Task: estimate the r²SCAN result for orthorhombic Sr₂HgO₃ in Amm2.
Answer: ρ 6.47 g/cm³, decomposition energy (negative if stable) 53 meV/atom and cohesive energy of the solid 4.27 eV/atom

Q: What does r2SCAN+rVV10 give for As2O3 in P21?
A: The computed direct band gap is 3.82 eV.
When As2O3 (monoclinic, P21/c) is measured, the band gap is 4.0 eV.

Q: What does PBE give for trigonal Rb₂IrF₆ in P3̄m1?
A: The ρ is 4.97 g/cm³, the decomposition energy (negative if stable) is -84 meV/atom, the cohesive energy of the solid is 3.95 eV/atom and the N(EF) is 1.29 per eV per atom.

Q: What does HSE06 give for orthorhombic YBiAl₂O₆ in Pmc2₁?
A: The computed direct band gap is 4.81 eV.

Q: What does HSE06 give for orthorhombic MgAlF₅ in Immm?
A: The computed E_gap is 9.30 eV.

Task: estimate the r2SCAN+rVV10 result for orthorhombic ordered Cs₁.₂₅Rb₀.₇₅EuCl₄ in Pmc2₁.
Answer: volume 36.9 Å³ per atom

Q: What does r²SCAN give for Mg2MnO4 in Imma?
A: The computed direct band gap is 2.27 eV.

Q: What does HSE06 give for rhombohedral InSnSe₂ in R3m?
A: The computed E_gap is 0.00 eV.

Task: estimate the r2SCAN+rVV10 result for orthorhombic KMn₄AsTe₃ in Cmcm.
Answer: computed E_gap 1.13 eV

Task: estimate the r²SCAN result for tetragonal NpNH in P4/nmm.
Answer: formation energy per atom -1.16 eV/atom

Task: estimate the r2SCAN+rVV10 result for 2H-barium manganite in P6₃/mmc.
Answer: ρ 5.98 g/cm³, decomposition energy (negative if stable) 6 meV/atom and cohesive energy of the solid 5.54 eV/atom
Experimentally, BaMnO3 (β, hexagonal, P63/mmc) has a density of 6.07 g/cm³ (pycnometry).

Task: estimate the PBE result for Sc2MoCo3Sb3 in P3m1.
Answer: formation energy per atom -0.50 eV/atom